At the MEAM (force field) level, rock-salt TiC [Fm-3m] (-2% uniaxial strain along [001]) shows a strain energy of 6.977 meV atom⁻¹ and a longitudinal stress in uniaxial tension (+) or compression (−) of -10.58 GPa.
At the rev-vdW-DF2 level, In2Ga2Se3Te [P3m1] (+1.5% shear strain between [1-100] and [0001]) shows a strain energy of 0.180 meV atom⁻¹ and a shear stress τ of 0.132 GPa.
At the rev-vdW-DF2 level, a 2D slab of ordered Sn₀.₅Ge₀.₅Se₀.₅Te₀.₅ (+1.6% uniaxial strain along a shortest lattice vector, other dimensions held) shows a strain energy of 1.315 meV atom⁻¹ and a σ_2D (uniaxial, tensile positive) of 1.199 N/m.
According to SevenNet-l3i5 (machine-learned potential), Pd₃GaBiS₂ [R3̄m] (-1.5% biaxial strain in the (10-10) plane) has a strain energy of 1.625 meV atom⁻¹ and a mean in-plane stress σ_∥ (positive = tensile) of -0.953 GPa.
According to DFT-PBE, rock-salt AgCl [Fm-3m] (+1.12% shear strain between [110] and [001]) has a strain energy of 0.056 meV atom⁻¹ and a shear stress τ of 0.070 GPa.
At the PET-OMAD-S (machine-learned potential) level, Sn2Si3Ge5 [R3m] (+0.75% uniaxial strain along [0001]) shows a strain energy of 0.449 meV atom⁻¹ and a longitudinal stress in uniaxial tension (+) or compression (−) of 0.781 GPa.
At the SevenNet-0 (machine-learned potential) level, Ti₃Sb [Pm3̄n] (-0.8% uniaxial strain along [001]) shows a strain energy of 0.412 meV atom⁻¹ and a longitudinal stress in uniaxial tension (+) or compression (−) of -0.914 GPa.
According to DFT-PBE, Al₄As₃PO₁₆ [I4̄] (+3% uniaxial strain along [001]) has a strain energy of 1.867 meV atom⁻¹ and a longitudinal stress in uniaxial tension (+) or compression (−) of 1.323 GPa.
According to PET-OMat-S (machine-learned potential), ordered TaAs₁.₅P₀.₅ [Cm] (-2% uniaxial strain along [001]) has a strain energy of 3.923 meV atom⁻¹ and a longitudinal stress in uniaxial tension (+) or compression (−) of -3.551 GPa.
According to PET-OMat-S (machine-learned potential), Ga₂AlN₃ [P3m1] (-3% uniaxial strain along [11-20]) has a strain energy of 9.850 meV atom⁻¹ and a longitudinal stress in uniaxial tension (+) or compression (−) of -9.418 GPa.
According to DFT-PBEsol, K₃Cl₂Br [I4/mmm] (+2% uniaxial strain along [110]) has a strain energy of 1.292 meV atom⁻¹ and a longitudinal stress in uniaxial tension (+) or compression (−) of 0.678 GPa.
At the hybrid DFT (HSE06) level, ordered Ga₀.₅Al₀.₅Sb₀.₇₅P₀.₂₅ [P3m1] (+3% biaxial strain in the (0001) plane) (remark: doubtful: it includes the strain energy of another functional's geometry) shows a strain energy of 16.46 meV atom⁻¹.